Computed values

Crystal & System & Method & Remark & Result \\
\hline
TiBr$_4$ adsorbed on the clean W(110) surface & coverage 0.88 per nm², intact & r²SCAN+rVV10 & partly dissociated, with a bond stretched by over 18%; at best metastable, as a reacted form is lower in r2SCAN+rVV10 & Bader charge on the adsorbate (net, positive for electron loss) -1.13 e; adsorbate-induced work-function shift, Δφ -0.79 eV \\
β-Si$_3$N$_4$(0001) with surface densities of 6.0 nm⁻² for NH$_2$ and 6.0 nm⁻² for NH & band of the Si-C stretch of CH3 bonded to Si (mixed with the skeletal bend at Si bonded to C and three N; the higher in wavenumber of 2 such; one mode per cell) at the reacting site after the step N-H* + SiMe2(NMe2)2 → N-SiMe(NMe2)2* + CH4, 1.5 nm² cell & PBEsol & the product may have lower forms & mean bond distance of the stretching bonds 1.873 Å \\